Simulation summary

## Ca-Mg-Ir compound Ca2Mg3Ir (P6_3/mmc), (10-10) face, thickness t = 5.1 Å
HSE06 results
remark: doubtful
DOS within ~0.2 eV of EF: 0.572 states/eV per atom

## Ba-Sr-Ca compound BaSr2Ca3 (P4/mmm), (110) face, thickness t = 13.0 Å
GGA-PBEsol results
remark: doubtful: the cells may differ in a second way, such as a distortion that only some of them made, so their differences needn't come from the stated change
surface formation energy: 0.43 J m⁻²

## Mg-Pd-In compound Mg2Pd4In3 (P-3m1)
HSE06 results
theoretical VBM–CBM gap: 0.00 eV

## NaPSe3 (P-1)
GGA-PBEsol results
enthalpy of formation: -0.41 eV per atom

## orthorhombic zinc tin nitride (010) (Pna2_1), thickness t = 10.1 Å
HSE06 results
theoretical lowest direct bandgap: 1.450 eV

## ScInAl2N4 (scandium indium aluminum nitride) (C2/m), (010) face, thickness t = 7.6 Å
HISS results
ionisation energy: 4.86 eV

## YGe3 (yttrium germanide) (Cmcm), (110) face, thickness t = 7.8 Å
r²SCAN results
average nearest-neighbor distance ⟨dNN⟩: 2.581 Å
height difference between the highest and lowest nuclei in the film: 6.780 Å
shortest nearest-neighbor distance: 2.450 Å

## Ca2WO3F4 (Cc)
PET-OMAD-S (machine-learned potential) results
mean atomic volume: 14.7 Å3/atom

## SrAuP (I-4m2), (100) surface, 6.4 Å film
r²SCAN results
surface formation energy: 1.00 J m⁻²

## Mn-Co-Ga compound MnCo3Ga2 (P-3m1), neutral vacant cobalt site (Va_{Co}) (next to 4 Ga and 4 Mn), relative to the pure elements, supercell of 36 atoms
GGA-PBEsol results
formation enthalpy: 1.04 eV

## Pt-Pd-In compound PtPd3In4 (R3), neutral native palladium interstitial (Pd_{i}), 32-atom host supercell
vdW-DF results
DOS within ~0.4 eV of EF: 0.292 states/eV per atom

## Hf-Fe-Pd compound HfFe4Pd (F-43m), neutral vacant iron site (Va_{Fe}), relative to the pure elements, supercell of 24 atoms
PET-OMat-S (machine-learned potential) results
formation enthalpy: 1.77 eV